First-principles data

| Formula | Space group | Case | Theory | Mean binding energy of the H that fills it [eV] |
|---|---|---|---|---|
| IrRhEr₂ | P4/mmm | element: H | DFT-r2SCAN | 0.38 |
| Ga₂InY₂ | P4/mbm | element: H | DFT-r2SCAN | 0.16 |